crystal; symmetry; system; functional; remark; result
CsRbAs2O5; P1, no. 1; -; GGA-PBEsol; doubtful; hole effective mass (harmonic mean over directions) 3.708 m_0
CsRbPtH4; I-4m2, no. 119; -; r²SCAN; doubtful; hole effective mass (harmonic mean over directions) 7.053 m_0
Cd5ZnS3Te3; Cm, no. 8; -; GGA-PBEsol; -; hole effective mass (harmonic mean over directions) 0.203 m_0
PbB2Se4; I422, no. 97; -; TASK; -; hole effective mass (harmonic mean over directions) 0.488 m_0
Cs4Li3AgTi2Te8; C2, no. 5; -1% biaxial strain in the (001) plane; GGA-PBEsol; -; "hole effective mass (harmonic mean over directions) 0.734 m_0; energy difference ΔE with respect to the unstrained lattice 0.700 meV atom⁻¹; mean in-plane stress σ∥ (positive = tensile) -0.294 GPa"
K2CdTiO4; I-4, no. 82; +3.38% shear strain between [001] and [110]; mBEEF; doubtful; hole effective mass (harmonic mean over directions) 5.282 m_0
PbSrBiSbO6; F-43m, no. 216; -; GGA-PBEsol; -; hole effective mass (harmonic mean over directions) 0.643 m_0
Li2ThBi2; P-3m1, no. 164; at 3 GPa; LDA (VWN); -; hole effective mass (harmonic mean over directions) 0.276 m_0
LiCd2GaS4; I-4; +3% biaxial strain in the (001) plane; r²SCAN; -; "hole effective mass (harmonic mean over directions) 0.549 m_0; energy difference ΔE with respect to the unstrained lattice 7.123 meV atom⁻¹; mean in-plane stress σ∥ (positive = tensile) 1.654 GPa"
C10H18Br2N4S2Sn; P-1, no. 2; +2.4% uniaxial strain along [010]; r²SCAN+rVV10; doubtful: the cells may differ in a second way, such as a distortion that only some of them made, so their differences needn't come from the stated change; hole effective mass (harmonic mean over directions) 3.903 m_0
BaNiF6; R-3m, no. 166; +4.5% biaxial strain in the (0001) plane; r²SCAN-L; -; "hole effective mass (harmonic mean over directions) 6.034 m_0; energy difference ΔE with respect to the unstrained lattice 13.90 meV atom⁻¹; mean in-plane stress σ∥ (positive = tensile) 3.735 GPa"
BeSiP2; Amm2, no. 38; -; r²SCAN; doubtful; hole effective mass (harmonic mean over directions) 0.487 m_0
Au2HgSiSeTe3; P1, no. 1; -; vdW-DF-cx; doubtful: the gap is so narrow that the bands may be inverted; hole effective mass (harmonic mean over directions) 0.385 m_0
CsCdBiBr6; P312, no. 149; -; TM; doubtful; hole effective mass (harmonic mean over directions) 5.646 m_0
SrTa2O6; P-31m, no. 162; +1.2% biaxial strain in the (10-10) plane; MS0; doubtful; hole effective mass (harmonic mean over directions) 5.052 m_0
Sc3Y2Ga2N7; R3m; +2.4% biaxial strain in the (0001) plane, other dimensions held; r²SCAN; -; "hole effective mass (harmonic mean over directions) 0.549 m_0; energy difference ΔE with respect to the unstrained lattice 19.49 meV atom⁻¹; mean in-plane stress σ∥ (positive = tensile) 10.76 GPa"